reaction AlH3(N(CH3)3)* → AlH2(N(CH3)3)* + H* on Al/Sc-terminated Al3Sc(111) precovered with 16.4 Al per nm², 1.16 nm² cell by rev-vdW-DF2 (remark: this method missed its lab check on clean surfaces' barriers; the barrier may be too high, as the path starts above the reactants' lowest state; the surface itself rearranges) → transition-state energy relative to the gas-phase reactant -0.74 eV
gaseous IrO2Cl2, name: dichlorodioxoiridium by CCSD(T)//ωB97X-D3(BJ) (remark: not checked against measurements) → first adiabatic ionization energy 9.69 eV, vertical electron affinity (VEA) 2.84 eV, EA_adiab 4.67 eV, first VDE of the corresponding monoanion 5.60 eV
indium(III) phosphide, Na(In) defect, charge -2, no free-carrier scattering, 1e20 defects/cm³ by r2SCAN + T-matrix and Boltzmann transport (remark: this method missed its lab check on dopants that give free carriers; the defect's scattering is probably a little low) → LTC at room temperature with the defect modelled solely by changes in interatomic force constants 20.7 W m-1 K-1
gas-phase reaction Al(CH3CH(CH3)O)(CH3)2 + cyclo[OSiH2OSiH2] → Al(OSiH2OSiH2CH3)(CH3CH(CH3)O)(CH3), second reactant: a molecular model of a siloxane ring of two Si; surface modeled: silica by ωB97M-V//ωB97X-D3(BJ) (remark: not checked against measurements; the new group bends back onto the metal, which a surface may not allow) → enthalpy change of the reaction at 298 K -194.5 kJ mol⁻¹, Gibbs free energy of reaction at 100 °C and 1 bar -126.3 kJ mol⁻¹, Gibbs free energy of reaction at 200 °C and 1 bar -107.6 kJ mol⁻¹, Gibbs free energy of reaction at 300 °C and 1 bar -88.9 kJ mol⁻¹, Gibbs free energy of reaction at 400 °C and 1 bar -70.2 kJ mol⁻¹
gaseous aluminium trichloride dimer (Al2Cl6), Al atom (bonded to 4 Cl; one of 2 alike), isolated molecule by r2SCAN+rVV10 → shortest Al–Cl bond length 2.07 Å, longest Al–Cl bond length 2.26 Å
reaction IrCp(CO)2* + O* → Ir(cyclo[CCHCHCHCH])(CO)2* + OH* on Ir(111) by rev-vdW-DF2 (remark: this method missed its lab check) → ΔE‡ from the separately adsorbed reactants 1.30 eV
gallium(III) arsenide, W(i) defect, neutral, 1e20 defects/cm³ by HSE06 (partly with r2SCAN force constants) + T-matrix and Boltzmann transport (remark: the same calculation in r2SCAN missed its lab check; from a small supercell, whose images affect the defect strongly) → average rate of phonon scattering by defects at 0.5 THz 0.12 ns⁻¹, average rate of phonon scattering by defects at 1 THz 3.0 ns⁻¹, average rate of phonon scattering by defects at 1.5 THz 38 ns⁻¹, average rate of phonon scattering by defects at 2 THz 160 ns⁻¹, average rate of phonon scattering by defects at 3 THz 110 ns⁻¹, average rate of phonon scattering by defects at 4 THz 46 ns⁻¹
SiF4 on pristine freestanding graphene, coverage 0.77 per nm², intact by r2SCAN+rVV10 → closest nonbonded contact between adsorbate Si and surface C 3.52 Å, largest change in Si-F bond length on adsorption 0.001 Å
the gas-phase reaction In(SiH3)3 → In(SiH3)2 + SiH3 by CCSD(T)//PBE0-D3(BJ) (remark: not checked against measurements) → bond-breaking enthalpy at 298 K 251.6 kJ mol⁻¹
germanium, O(i)–N(Ge) center, in its lowest form at each charge by r²SCAN → relaxation volume in charge state 0 -5.4 Å3, minimum dE_f/dε over defect orientations for biaxial tensile strain in the (001) plane, charge state 0 24 meV/%, max. slope of formation energy vs. (001) biaxial tensile strain across orientational variants of the defect, charge 0 46 meV/%, dE_f/dε for uniaxial stress ∥ [110] (ε > 0 in tension, q = 0, min. over orientations) -76 meV/%, rate of change of the formation energy with uniaxial-stress tensile strain along [110], q = 0, highest value over orientations 99 meV/%
polar orthorhombic ZrO2 containing Si on 6.25% of the cation sites in a planar arrangement, adjacent cation planes normal to the b axis being filled in turn, stress-free, Zr30Si2O64 cell, uniform polarization reversal with oxygen crossing the cation planes, through Pbcm by LDA (remark: the same calculation in r2SCAN+rVV10 missed its lab check; real films switch at far lower fields) → intrinsic coercive field for forward switching, from the steepest slope of the energy path 20.5 MV/cm, intrinsic coercive field from max. dE/dP along the path, backward switching 20.6 MV/cm
gas-phase reaction GeH4 + NH3 → GeH3(NH2) + H2 by CCSD(T)//PBE0-D3(BJ) (remark: not checked against measurements; the barrier from the reactants' complex may be much higher) → enthalpy of activation, ΔH‡, at T = 298 K for a single step, with separated reactants as the zero of enthalpy 221.3 kJ mol⁻¹
free-standing Hf0.5Zr0.5O2 slab (parent phase: polar orthorhombic Pca21, orientation: (101), cation layers: 8), polar axis c, Hf and Zr in alternate planes, at +3% biaxial strain, bare by one-shot HSE06 on r2SCAN+rVV10 orbitals and geometries (remark: this method missed its lab check; it may have no barrier to the lower form; only metastable; the k-mesh can miss a band edge) → IP (bulk VBM, P⁺ surface) 6.61 eV, bulk-referenced ionization potential of the negatively polarized surface 7.68 eV
lutetium-doped GaN, hexagonal BN-like polymorph with planarity enforced, 8.33% cation-site doping, clamped to the wurtzite phase's (0001) plane at -3% biaxial strain, one quasi-random Ga44Lu4N48 cell by r2SCAN+rVV10 → effective coordination number (ECN) of Ga 3.2, average bond length of Ga 1.853 Å, effective coordination number (ECN) of Lu 4.4, average bond length of Lu 2.174 Å, effective coordination number (ECN) of N 3.1, average bond length of N 1.860 Å
amorphous mixed oxide of indium, gallium and zinc in the atomic proportions 1:4:1, Zn atom (bonded to 5 O; 2.40 Å from the defect) at an O vacancy holding one H (charge -1; as H on metal; the missing O was bonded to 3 Ga; nearest metals Ga at 1.8 Å, Ga at 2.0 Å, Ga at 2.3 Å, In at 2.8 Å and Ga at 2.9 Å) by r²SCAN (remark: not checked against measurements; a learned potential made the glass; metals trap two of the electrons, and in HSE06 such forms are almost never as stable as charge +1; includes a lasting rearrangement of the glass; without the cell's charged background, about 0.2 eV higher per unit of positive charge; with the core hole its sign may differ) → ΔE_B(Zn 1s, initial state) with respect to the pristine-film Zn average -0.14 eV, initial-state chemical shift of the Zn 1s XPS binding energy from the same atom's defect-free value -0.01 eV
α-quartz SiO2 (space group P3221), Hf on Si's site next to interstitial H, net spin 1 μB at charge 0 and 0 μB at charge -1, in a metastable form at charge 0 by HSE06 + one-dimensional multiphonon theory (remark: one charge is never the lowest (negative U); one vibration describes it poorly; near or past the s-wave limit, so it only shows fast capture; depends on where the coupling is taken; such values missed their lab check badly, and real capture can be far faster) → electron trapping cross-section at room temperature, direct multiphonon mechanism, trap charge 0 before capture 1.8e-14 cm², electron trapping cross-section at 150 K, direct multiphonon mechanism, trap charge 0 before capture 1.8e-14 cm², electron trapping cross-section at 450 K, direct multiphonon mechanism, trap charge 0 before capture 2e-14 cm², C_n (300 K, direct multiphonon capture, defect charge q = 0 before capture) 3e-07 cm³/s, activation energy of the electron capture cross-section near 300 K, charge state 0 0.00 eV
amorphous InGaZnO4, Zn atom (with a share of the trapped electrons; neighbours O at 1.96 and 2.00 Å; nearest metal Ga at 2.49 Å; 1.65 Å from the defect) at an O vacancy (charge 0; the missing O was bonded to 2 Ga and 2 Zn; nearest metals Ga at 1.4 Å, Zn at 1.6 Å, Zn at 2.3 Å, Ga at 2.4 Å and Zn at 3.5 Å) by r2SCAN ΔSCF (remark: not checked against measurements; a learned potential made the glass) → Zn 2p chemical shift in binding energy, referenced to the average of all Zn sites in the defect-free film 0.29 eV
OH/NH-terminated β-Si3N4(0001) (6.0 OH nm⁻², 6.0 NH nm⁻²), reaction O-H* + SiMe3(NMe2) → O-SiMe3* + HNMe2 (first ligand exchange), 1.50 nm² cell by rev-vdW-DF2//r2SCAN+rVV10 (remark: r2SCAN+rVV10 missed its lab check on barriers) → activation barrier relative to the adsorbed state 0.70 eV, saddle-point energy relative to the separated reactants -0.21 eV, barrier for the back reaction of the adsorbed products 1.53 eV, overall energy barrier including desorption (largest rise from any state to a later one) 0.90 eV
amorphous In-Ga-Zn oxide (In:Ga:Zn = 3:1:1), Zn atom (bonded to 4 O; 2.54 Å from the defect) at interstitial H (charge -1; as a hydroxyl; nearest metals Zn at 2.5 Å, Ga at 2.5 Å, Zn at 2.5 Å, In at 2.6 Å and In at 2.8 Å) by r²SCAN (remark: not checked against measurements; a learned potential made the glass; it may ionize in a larger cell; metals trap two of the electrons, and in HSE06 such forms are almost never as stable as charge +1; includes a lasting rearrangement of the glass; without the cell's charged background, about 0.2 eV higher per unit of positive charge; with the core hole its sign may differ) → ΔE_B(Zn 1s, initial state) with respect to the pristine-film Zn average -0.19 eV, initial-state chemical shift of the Zn 1s XPS binding energy from the same atom's defect-free value -0.07 eV
free-standing ZrO2 slab (parent phase: polar orthorhombic Pca21, orientation: (111), cation layers: 4), polar axis c, bare by HSE06 on r2SCAN+rVV10 geometries (remark: not checked against measurements; the k-mesh can miss a band edge) → ionization potential E_vac − E_VBM at the positively polarized surface 6.70 eV, ionization potential of the negatively polarized surface 7.87 eV, depth of the conduction band minimum below the vacuum level of the positive polar face 2.43 eV, P− surface electron affinity 3.60 eV, calculated E_gap (counting any surface states) 4.27 eV
clean (0001) surface of the α polymorph of Al2O3, reaction CCTBA → CO* + C11H10Co2O5* (dissociative adsorption), 1.37 nm² cell by ωB97M-V//r2SCAN+rVV10 (remark: not checked against measurements; a more strongly bound state lies off this path; its electronic state is in doubt) → adsorption energy before reaction, E(adsorbed) − E(separated) -1.52 eV
titanium trialuminide (space group I4/mmm, No. 139), slip on (112) with slip vector [1-10], between atomic planes 2.29 Å apart by PBEsol on r2SCAN geometries (remark: not checked against measurements) → γ_usf, relaxed parallel as well as perpendicular to the slip plane 714 mJ/m²
Gd-doped antipolar orthorhombic Pbca ZrO2 with 6.25% Gd on the cation sites and 1.56% charge-compensating O vacancies on the O sites, clamped to the polar phase's (001) plane at +3% biaxial strain, in its own lowest orientation, one quasi-random Zr30Gd2O63 cell by r2SCAN+rVV10 → Q_Bader(Gd), mean 2.20 e, Q_Bader(Zr), mean 2.68 e, Q_Bader(O), mean -1.35 e
O-site-doped ZnO (P63mc, [I]/([I]+[O]) = 2.78%, N_I = 1.2×10²¹ cm⁻³), periodic array of neutral dopants, at the undoped r2SCAN lattice, no spin-orbit coupling by LAK on r2SCAN geometries (remark: the same calculation in HSE06 missed its lab check) → conductivity effective mass along c (pristine host, rigid-band model, same electron density) 0.458 m₀, rigid-band optical mass m*_opt perpendicular to c of the undoped crystal at matched electron density 0.475 m₀
otherwise H-saturated Si(001)(2×1), reaction PH2C(CH3)3(g) → PHC(CH3)3* + H* (dissociative adsorption) at neighbouring atoms of two dimers in one row (bare Si and bare Si), 2.36 nm² cell by r2SCAN+rVV10 → R(P-Si) in the transition-state geometry, new bond 2.25 Å, R(H-Si) in the transition-state geometry, new bond 1.99 Å, transition-state interatomic distance of the P–H bond broken in the reaction 1.62 Å, lower bound on the imaginary frequency of the transition state 648 cm^-1
hydrogen interstitial in an ruthenium(0001)/amorphous HfO2/ruthenium(0001) stack, 1.1 Å from the electrode's outer plane at interface 1, 10.5×10¹³ per cm² by GGA-PBEsol (remark: one site in one model; not checked against measurements) → defect formation energy for electrons exchanged with the electrode Fermi level, with respect to H2 molecules -0.68 eV
SiGe:Bi (F-43m, N_Bi = 3.7×10²⁰ cm⁻³, 1.56% of Ge sites), ordered alloy, periodic array of neutral dopants, at the undoped r2SCAN lattice, no spin-orbit coupling by r²SCAN (remark: the same calculation in HSE06 missed its lab check) → calculated shift in band-gap energy when the undoped host is given as many electrons, balanced by a uniform positive background charge -0.004 eV, optical mass of the pristine host at the same free-electron density with compensating jellium 0.333 m₀, unscreened free-carrier plasma energy of the undoped crystal with as many electrons and a uniform neutralising background 1.23 eV
amorphous mixed oxide of indium, gallium and zinc in the atomic proportions 1:1:4, O atom (bonded to 1 Ga and 3 Zn; 3.94 Å from the defect) at interstitial H (charge -1; as H on metal; nearest metals Zn at 1.6 Å, Zn at 1.9 Å, Zn at 2.6 Å, Zn at 2.8 Å and Zn at 2.9 Å) by LAK on r2SCAN geometries (remark: such values missed their lab check; a learned potential made the glass; usually not the lowest form at this charge; includes a lasting rearrangement of the glass) → ¹⁷O NMR quadrupolar coupling parameter C_Q 2.43 MHz
SiO2 on relaxed Si0.5Ge0.5(001), O atom (bonded to 2 Si at 1.62 to 1.63 Å with an angle of 148°; 4.8 Å into the amorphous SiO2 from the interface) in a stack by HSE06 ΔSCF (remark: atoms' shifts narrowly missed their lab check; one small model of the interface; the alloy is an ordered stand-in) → O 1s core-electron binding energy shift (ΔCEBE), with the a-SiO2 interior average set to zero 0.05 eV
silver at the Σ9 (114)[1-10] symmetric tilt grain boundary in fcc copper, one solute atom per 1.08 nm² by r²SCAN (remark: only its sign was checked against measurements) → Rice-Wang ΔW_sep per solute, most favorable free-surface site on either side of the fracture (< 0 embrittling) -0.27 eV, ΔW_sep per unit area with the solute on its preferred fracture surface, at the most stable site -0.04 J/m²
gas-phase ion-pair formation e⁻ + AlMe2(NH3) → AlMe(NH3)⁺ + CH3⁻ + e⁻ by r2SCAN-D4//ωB97X-D3(BJ) (remark: not checked against measurements) → E_th (thermochemical, 0 K) 8.56 eV
gas-phase reaction SnCl(OH)3 → Sn(OH)3 + Cl by a collision-limit estimate on ωB97M-V//PBE0-D3(BJ) (remark: not checked against measurements) → log10(k∞,max/s⁻¹) at 200 °C -23.8, log10(k∞,max/s⁻¹) at 300 °C -16.8, log10(k∞,max/s⁻¹) at 400 °C -11.9